PBEsol run on lanthanum niobium oxide (LaNbO4) (space group No. 65), under 1.5 GPa pressure finished: average electron effective mass = 0.76 mₑ
rev-vdW-DF2 run on CuScSiO4 (space group I212121), at 3 GPa finished: average electron effective mass = 0.62 mₑ
LDA run on monoclinic InGaO3 (space group C2/m), at 5 GPa finished: average electron effective mass = 0.20 mₑ
PBEsol run on W3S5Te, freestanding sheet finished: average electron effective mass = 0.59 mₑ
r2SCAN run on PbZnSSe (space group No. 156) finished: average electron effective mass = 0.40 mₑ
PBE run on strontium magnesium chloride (SrMgCl4) (space group No. 123) finished: average electron effective mass = 0.42 mₑ
rSCAN run on potassium scandium hafnium oxide (KScHf2O6) (space group No. 38), under 15 GPa pressure (remark: doubtful) finished: average electron effective mass = 2.88 mₑ
PBEsol run on lanthanum scandium aluminum oxide (La2ScAlO6) (space group No. 148), -0.5% axial strain in the [1-100] direction finished: average electron effective mass = 0.91 mₑ
r2SCAN run on Pb5HgS6 (space group P-6m2) finished: average electron effective mass = 0.35 mₑ
LDA (VWN) run on magnesium tin oxide (MgSnO2) (space group No. 99) finished: average electron effective mass = 0.51 mₑ
PBE+D3 run on Janus SnSSe, +3.6% axial strain in the [11-20] direction finished: average electron effective mass = 0.36 mₑ
PBEsol run on B6O (space group No. 166), -4.5% axial strain in the [0001] direction finished: average electron effective mass = 0.34 mₑ
r2SCAN run on Cs2Pb2Cl3I3 (space group P-4m2) finished: average electron effective mass = 0.38 mₑ
r2SCAN run on zirconium tin sulfide (ZrSn3S8), freestanding sheet, ε_biax = -1.2% in plane finished: average electron effective mass = 0.35 mₑ
PBE run on K2MnPI (space group No. 46), +3% isotropic strain within the (100) plane (remark: not the ground state; doubtful: the gap is so narrow that the bands may be inverted) finished: average electron effective mass = 1.01 mₑ
PBEsol run on magnesium zinc oxide (Mg3Zn5O8) (space group No. 156) finished: average electron effective mass = 0.23 mₑ